PET-MAD-S 1.6 (machine-learned potential) gives tetragonal NaPoSeS [I-4m2, no. 119] (1 + 1 superlattice) an enthalpy of formation of -0.6 eV atom⁻¹.

HSE predicts that BaAgS2 [Cmcm] has an enthalpy of formation of -1.1 eV atom⁻¹.

PET-OMAD-S (machine-learned potential) gives hexagonal Au2InSn [P-6m2, no. 187] (1 + 1 superlattice) an enthalpy of formation of -0.2 eV atom⁻¹.

DFT-LDA gives Rb2Al2AsP [P2/m] (1 + 1 superlattice) (remark: doubtful: it includes the strain energy of another functional's geometry) an enthalpy of formation of -0.5 eV atom⁻¹.

GGA-PBEsol predicts that Fe4MnCoPt2 [P-6m2] (1 + 1 superlattice) (remark: doubtful) has an enthalpy of formation of 0.0 eV atom⁻¹.

HSE predicts that tetragonal LaAuIn3 [I4mm, no. 107] has an enthalpy of formation of -0.6 eV atom⁻¹.

HSE predicts that orthorhombic IrSn4 [Ccce, no. 68] (remark: doubtful: it includes the strain energy of another functional's geometry) has an enthalpy of formation of -0.2 eV atom⁻¹.

SevenNet-l3i5 (machine-learned potential) predicts that CuCo2Sn [P4/mmm] has an enthalpy of formation of 0.1 eV atom⁻¹.